SnTe (space group Pm-3m) / HSEsol / N(E) within ~0.2 eV of EF 0.586 states/eV per atom / average electron speed at the Fermi level 9.071 10⁵ m/s
Hg2MgSTe2 (space group I-4m2), +1% biaxial strain in the (110) plane / B3PW91 / computed Eg (direct) 1.230 eV
CoTaBaO₆ (space group No. 149), on the lattice of BaTaRhO6 / HSE06 / highest spin magnetic moment among all atomic sites 1.955 μB
AgCo₄Ti₃ (space group No. 166) / PBEsol / frequency of the lowest Γ-point optical mode (negative values denote imaginary frequencies) 121.4 cm^-1
ZrSiC₂ (space group No. 186) / PBEsol (remark: doubtful) / static k value 20
Fe₂La₂O₃S₂ (space group No. 139), no spin / MVS / N(E) within ~0.2 eV of EF 1.044 states/eV per atom
TlICl₆ (space group No. 166) / r2SCAN / computed Eg (direct) 2.402 eV
36H-SiC (space group P3m1), -0.75% biaxial strain in the (0001) plane / DD-PBE0 / computed Eg (direct) 3.895 eV [expt.: unstrained SiC (3C, F-43m): smallest direct gap = 6.0 eV (298 K)]
PbAg₂BaSSe₃ (space group No. 8) / PBEsol / N(E) within ~0.2 eV of EF 0.542 states/eV per atom
Ba3WO6 (space group Fm-3m) / r2SCAN / lattice parameter a 8.860 Å / D_calc 6.608 g cm⁻³ / ⟨dNN⟩ 2.228 Å
Pb₂SrTe₃ (space group No. 164) / rVV10+SOC / ΘD (elastic) 176.4 K
Zn₂MnSrBaAs₂O₂ (space group No. 107) / BEEF-vdW (remark: doubtful: the average over energy may be far from the value at the Fermi level itself, and can even change the other way) / N(E) within ~0.2 eV of EF 0.232 states/eV per atom / spin polarization near the Fermi level -61.56 %
Ti₂RuO₆ (space group No. 149) / r2SCAN / N(E) within ~0.2 eV of EF 0.296 states/eV per atom / spin polarization near the Fermi level -99.85 % / highest spin magnetic moment among all atomic sites 1.365 μB
MnCu3Fe6Al6 (space group C2), +1% biaxial strain in the (010) plane, other dimensions held / PBEsol / net magnetic moment μ 0.2 μ_B/atom
FeVSrP₂ (space group No. 119) / HSE06 (remark: doubtful) / net magnetic moment μ 0.2 μ_B/atom
SrCaGeO4 (space group Cmcm) / r2SCAN / electron band mass 0.42 m_e